Calculated properties

crystal; system; functional; result
CdH2O2; F(O) center in a sheet, 1 in 14; SevenNet-0 (machine-learned potential); ΔE_sub -0.22 eV
SnMn3; (0001)-cut slab, about 8 Å thick, with Ni for the outermost Mn; DFT-PBEsol; "density of states N(E) averaged over approximately E_F ± 0.2 eV 0.809 states/eV per atom; spin polarisation near the Fermi level -11.97 %; maximum spin magnetic moment on a single atom 2.533 μB"